Computed values

Calculations on cubic TiOsIn2 intermetallic [No. 216] with DFT (PBEsol) yield a volume per atom of 17.3 Å³ per atom.

With r2SCAN meta-GGA, we obtain for tetragonal strontium silver phosphide SrAg2P2 [No. 139] a theoretical density of 6.027 g cm⁻³, a mean nearest-neighbour distance of 2.631 Å, a lattice parameter a of 4.323 Å, a unit-cell edge length c of 10.77 Å and a ⟨d_NN⟩ (Ag site, 4-fold coordination) of 2.660 Å.

Calculations on Hf4PtRh [P4/mmm] with r2SCAN meta-GGA yield a volume per atom of 18.9 Å³ per atom.

Calculations on rhombohedral cesium indium sulfide CsInS2 [No. 166] with DFT (PBEsol) yield a theoretical density of 4.924 g cm⁻³, a mean nearest-neighbour distance of 2.849 Å, a lattice parameter a of 3.933 Å, a unit-cell edge length c of 23.55 Å and a ⟨d_NN⟩ (Cs site, 6-fold coordination) of 3.397 Å.

With DFT (PBEsol), we obtain for tetragonal H4Lu2S2Sr [No. 139] a single-crystal elastic constant C44 of 59.84 GPa, a ν_H of 0.206, a polycrystalline longitudinal sound velocity of 4.894 km s⁻¹, a transverse elastic wave velocity in the polycrystal of 2.979 km s⁻¹ and a Debye temperature from elastic constants of 405.6 K.

With r2SCAN meta-GGA, we obtain for orthorhombic SSeTe4Zn6 [No. 23] (under biaxial strain of -1.6% in the (010) plane) a volume per atom of 23.1 Å³ per atom.

Calculations on tetragonal ordered AuIn0.5Ga0.5S2 [No. 82] with r2SCAN meta-GGA yield a volume per atom of 22.6 Å³ per atom.

With r2SCAN+SOC, we obtain for rhombohedral AgCNS [No. 160] ([1-100] axis strained uniaxially by +1.5%) a computed smallest direct gap of 2.954 eV.